1. monoclinic ZrO2 (space group #14), Cl atom occupying an O lattice site next to an Y atom occupying a Zr lattice site, charge +1, spin 1/2, on the O site with 3 Zr at a mean 2.09 Å, about C1 symmetry, nucleus: Zr with 6 O at 2.02 to 2.30 Å and 1 Cl at 2.47 Å, 2.3 Å from the atom with the most spin: PBEsol on HSE06 geometries (remark: this charge is never the stable one; the isotropic part lacks core polarization) ⁹¹Zr dipolar hyperfine term T (A∥ = a_iso + 2T) -0.49 MHz